First-principles data

- double perovskite Sr2ScSbO6 (P2_1/c): r2SCAN, Reuss's bound at 300 K r2SCAN Reuss-averaged bulk modulus at room temperature 151.9 GPa
- Li4Cu3Mn5O16 (Cm): DFT-r2SCAN theoretical density 4.77 g/cm3, crystal binding energy relative to isolated atoms 4.59 eV atom⁻¹, D(EF) 0.166 per eV per atom